First-principles data

Q: What does r²SCAN give for substitutional S on Al sites at the RhAl(110)/O-terminated α-quartz SiO2(0001) coincidence interface (most stable site, one solute atom per 1.25 nm², matched at 10:6 surface cells, rotated by 0°, SiO2 strained by 0.9% and -1.1%) (remark: an idealized interface, with no sites tried inside the SiO2; the partner has distorted; a lower structure may exist)?
A: The shortest S-Rh distance from the solute is 2.14 Å, the shortest S-O distance from the solute is 2.70 Å, the shortest S-Al distance from the solute is 2.95 Å, the Bader charge of the S solute is -0.21 e and the Voronoi volume of the S solute is 16.1 Å³.

Task: estimate the r²SCAN result for S solute at the Σ7(321)[-111] STGB of fcc Rh (most stable site, one solute atom per 0.81 nm²).
Answer: shortest S-Rh distance from the solute 2.29 Å, Bader charge of the S solute -0.36 e and Voronoi volume of the S solute 12.9 Å³